Calculated properties

4H-SiC [P63mc], O_C–B_C center, 4H polytype, charge 0, spin 1/2, on the hexagonal site of C and the quasi-cubic site of C, about Cs symmetry, nucleus: Si with 4 C at 1.88 to 1.89 Å, 2.91 Å from the atom with the most spin by DFT-HSE06 (remark: the isotropic part lacks core polarization) → ²⁹Si isotropic hf coupling (Axx + Ayy + Azz)/3 -22.6 MHz, anisotropic HF interaction constant b for ²⁹Si (defined by A∥ = a + 2b) -2.22 MHz
Si, point defect Y_Si, charge 0, spin 1/2, about C1 symmetry, nucleus: Si with 4 Si at 2.35 to 2.36 Å, 5.33 Å from the atom with the most spin by r2SCAN on HSE06 geometries (remark: sensitive to the k-mesh; the isotropic part lacks core polarization) → ²⁹Si isotropic hf coupling (Axx + Ayy + Azz)/3 -28.6 MHz, anisotropic HF interaction constant b for ²⁹Si (defined by A∥ = a + 2b) -3.22 MHz
β-Si3N4, point defect Cr_Si, charge -1, spin 3/2, about Cs symmetry, nucleus: Si with 4 N at 1.68 to 1.76 Å, 3.0 Å from the atom with the most spin, mean of 2 alike by r2SCAN on HSE06 geometries (remark: the isotropic part lacks core polarization) → ²⁹Si isotropic hf coupling (Axx + Ayy + Azz)/3 -4.31 MHz, anisotropic HF interaction constant b for ²⁹Si (defined by A∥ = a + 2b) -0.76 MHz
quartz (SiO2) [P3221], point defect C_Si, charge +1, spin 1/2, about C1 symmetry, nucleus: Si with 4 O at 1.61 to 1.62 Å, 3.49 Å from the atom with the most spin by r2SCAN on HSE06 geometries (remark: the isotropic part lacks core polarization) → ²⁹Si isotropic hf coupling (Axx + Ayy + Azz)/3 2.46 MHz, anisotropic HF interaction constant b for ²⁹Si (defined by A∥ = a + 2b) -0.50 MHz